- NdMgPO (R-3m): DFT (PBEsol) magnetic moment 0.75 μB/atom
- MnInF6 (R-3m): DFT (PBEsol) magnetic moment 0.29 μB/atom
- CrMnAs2 (Pmn2_1), +1% (100) biaxial strain: HSEsol (remark: doubtful: it relaxed to a cell whose proportions differ from the given one's by over 8%) magnetic moment 1.75 μB/atom
- VFeCoPt (Pmmm): r2SCAN meta-GGA (remark: doubtful) magnetic moment 0.46 μB/atom